First-principles data

r2SCAN+U gives mariinskite (BeCr2O4) a formation energy from the elements of -2.58 eV atom⁻¹.
r2SCAN gives K2AgBi [No. 63] a formation energy from the elements of -0.42 eV atom⁻¹.
r2SCAN gives Ni3GeP2 [No. 9] (spin-unpolarized) a formation energy from the elements of -0.41 eV atom⁻¹.
r2SCAN+U gives LiFe2O3 [No. 2] a V/N of 9.2 A^3/atom.
HSE06 gives Li4PdO3 [No. 47] a calculated min. direct gap of 3.06 eV.
r2SCAN gives NaN2 [No. 123] a formation energy from the elements of -0.14 eV atom⁻¹.
r2SCAN+rVV10 predicts that Mn2Cu5GaAs2 [No. 139] has a magnetic moment of 0.00 μB per atom.
r2SCAN gives the (010) surface of Mg2TiO4 [Pnma] a surface energy per unit area of 1.11 J/m^2.